* Pd₂Ni₄ZnCd₅ (I4/mmm, no. 139), pressurized to 3 GPa: DFT-r2SCAN change in volume -2.110 %
* ordered Cd₀.₇₅Zn₀.₂₅Se (R3m, no. 160), pressurized to 4 GPa: DFT-HSE06 change in volume -6.408 %
* Al2BPAs2 (P3m1), at 12 GPa: DFT-r2SCAN change in volume -10.47 %
* beta-SrCN₂, pressurized to 8 GPa: DFT-PBEsol change in volume -10.07 %
* In3GaSe3S (R3m), at 2 GPa: r2SCAN+D3(BJ) change in volume -5.758 %
* SiSe₂ (I4̄2d, no. 122), pressurized to 1.5 GPa: DFT-r2SCAN change in volume -5.438 %
* Li₃NbO₄ (I4/mmm, no. 139), pressurized to 3 GPa: DFT-r2SCAN change in volume -2.583 %
* SrMg₂H₆ (P4/mmm, no. 123), pressurized to 12 GPa: DFT-r2SCAN change in volume -17.69 %
* YScIn₂N₄ (I4/mmm, no. 139), pressurized to 8 GPa: DFT-HSE06 change in volume -3.846 %
* 1T-HfS₂, pressurized to 1.5 GPa: r2SCAN+D3(BJ) change in volume -3.920 %
* TaVSn₂ (I4mm, no. 107), pressurized to 1 GPa: DFT-r2SCAN change in volume -0.879 %
* ordered Mg₀.₅Zn₀.₅O (P4/nmm, no. 129), pressurized to 3 GPa: DFT-r2SCAN change in volume -1.581 %
* Rh2In3 (P-3m1), at 16 GPa: DFT-r2SCAN change in volume -9.258 %
* ordered Mg₀.₅Cd₀.₅Te (P4̄m2, no. 115), pressurized to 1.5 GPa: DFT-r2SCAN change in volume -3.472 %
* Bi₂O₂Se (I4/mmm, no. 139), pressurized to 2.5 GPa: DFT-r2SCAN change in volume -2.710 %
* AlB2N3 (I-4m2), at 12 GPa: DFT-r2SCAN change in volume -3.557 %
* InGa₂P₃ (I4̄m2, no. 119), pressurized to 4 GPa: DFT-r2SCAN change in volume -4.380 %
* In₂Ga₂S₃Se (P3m1, no. 156), pressurized to 4.5 GPa: HSE06+D3 change in volume -11.07 %
* MgSiO3 (R3c), at 1.5 GPa: DFT-r2SCAN change in volume -0.609 %
* YAgO2 (P63/mmc), at 4 GPa: DFT-r2SCAN change in volume -3.244 %
* La₄Mg₃Ga (R3̄m, no. 166), pressurized to 2 GPa: DFT-r2SCAN change in volume -4.784 %
* SnSi₆C (P3m1, no. 156), pressurized to 5 GPa: DFT-PBEsol change in volume -4.981 %
* Al₂NP (R3m, no. 160), pressurized to 10 GPa: DFT-r2SCAN change in volume -6.884 %
* Sn₆STe₅ (P3̄m1, no. 164), pressurized to 2 GPa: DFT-r2SCAN change in volume -4.013 %